First-principles data

When an O atom (neighbours Ga at 1.83 Å (which has 4 O), Ga at 1.88 Å (4 O), Ga at 1.92 Å (5 O); 2.4 Å from the defect) at an O vacancy (charge 0; the missing O was bonded to 2 In and 2 Ga; nearest metals In at 1.9 Å, Ga at 2.2 Å, In at 2.3 Å, Ga at 2.4 Å and In at 2.9 Å) in a-In–Ga–Zn–O with cation ratio In:Ga:Zn = 3:2:1 (broadening = 1 eV, energy calibrated to expt. ZnO peak) is calculated with LAK with a full core hole on r2SCAN geometries (remark: not checked against measurements; a learned potential made the glass), the O K-edge XANES peak height (absolute cross section, peak 1 of 2) is 1.16 Mb and the O K-edge XAS intensity at the top of peak 2 of 2 (as a cross section) is 0.49 Mb.
When V_O near the interface of m-HfO2 (001) over amorphous SiO2 (0.8 Å from interface 2 in m-HfO2) is calculated with TASK (remark: one site in one model; a metastable level in HSE06; the defect moves or rebonds away from this site; the same calculation in HSE06 missed its lab check), the defect level (+2/+1) measured from the valence band edge of monoclinic HfO2 is 4.14 eV and the defect level (+1/0) measured from the valence band edge of monoclinic HfO2 is 4.07 eV.